First-principles data

When C2H2 over a complete fcc-hollow H adlayer on Ru(0001) (undissociated, 0.99 molecules/nm²) is calculated with RPBE (remark: at best metastable, as a reacted form is lower in r2SCAN+rVV10; a bond of the surface opens), the shortest adsorbate–surface C–Ru distance is 2.07 Å.

When CpH adsorbed on bare RuAl(110) (undissociated, 1.00 molecules/nm²) is calculated with vdW-DF2, the shortest adsorbate–surface C–Ru distance is 2.38 Å.